(111) Ca3WN3 surface (Cmcm) | r2SCAN | work function: 2.61 eV
(031) Bi2Sb surface (Imma) | r2SCAN+rVV10 | work function: 4.29 eV